Within the study of doping limits (r2SCAN, against HSE06's band edges), Ca$_{3}$UN$_{4}$ in I4/mmm is found to have an upper limit of the Fermi level under n-type doping, measured down from the CBM of 0.30 eV and an E$_{pin}$(p-type) − E$_{VBM}$ of 0.97 eV.